{"formula": "(001)-oriented polar orthorhombic Hf₀.₅Zr₀.₅O₂ (space group Pca2_1) between short-circuited titanium-terminated TiN(111) electrodes", "case": "8 cation planes thick, ordered alloy, rock-salt TiN strained to fit the film, abrupt single-domain model, polarization counted from cubic fluorite, with Mo in place of the metal of the electrode's first plane at its top interface, polarized toward the top interface, planes counted from the interface that the polarization points away from", "xc": "r2SCAN+rVV10", "remark": "not checked against measurements", "mean cation Bader charge in cation plane 7 [e]": 2.66, "mean cation Bader charge in cation plane 8 [e]": 2.28}
{"formula": "wurtzite-structured AlN(0001) thin film with ruthenium (0001) top and bottom electrodes shorted together", "case": "8 cation planes thick, hcp Ru strained to fit the film, abrupt single-domain model, with 1/3 N added for each outermost cation at its top interface, polarized away from the top interface, planes counted from the interface that the polarization points away from", "xc": "r2SCAN+rVV10", "remark": "not checked against measurements", "mean cation Bader charge in cation plane 7 [e]": 2.40, "mean cation Bader charge in cation plane 8 [e]": 2.28}